Simulation summary

crystal	case	theory	remark	C_Q(¹⁷O) [MHz]	electric-field-gradient (EFG) asymmetry η
amorphous InGaZnO<sub>4</sub> (a-InGaZnO<sub>4</sub>)	O atom (neighbours Ga at 1.86 Å (which has 4 O), Zn at 2.03 Å (5 O), In at 2.20 Å (6 O), In at 2.31 Å (6 O); 3.73 Å from the defect) at an O vacancy holding one H (charge +1; as H on metal; the missing O was bonded to 1 In, 2 Ga and 1 Zn; nearest metals Zn at 2.0 Å, Ga at 2.2 Å, In at 2.3 Å, Zn at 3.3 Å and Ga at 3.4 Å)	DFT-r2SCAN	such values missed their lab check; a learned potential made the glass; includes a lasting rearrangement of the glass	-3.57	0.67